formula, system, method, remark, r(W-H) [Å], shortest W–W bond length [Å], largest bond length d(W–W) [Å], W(surface)-C(adsorbate) bond distance [Å], W(surface)-Al(adsorbate) bond distance [Å]
bare W(110) surface, "surface W atom (bonded to H and 10 W, and to C and Al of the adsorbate; 0.2 Å above the adsorbate-free surface's top heavy atom) beside the adsorbed product of the step AlMe3 → AlMe2* + Me*, adsorbed at an areal density of 0.88/nm²", r2SCAN+rVV10, the product may have lower forms, 2.19, 2.75, 3.25, 2.37, 2.77